rhombohedral In2Ga2AlP5 in R3m, (11-20)-oriented surface, film thickness 4.0 Å by revPBE+D3(BJ) => electron affinity 3.59 eV
monoclinic MoV3O8 in Cm by PBE => volume 12.0 Å³ per atom
orthorhombic KNaBi8O12I2 in Immm by PBE => volume 27.1 Å³ per atom
trigonal GaAl2N3 in P-3m1 by PBEsol => volume 8.7 Å³ per atom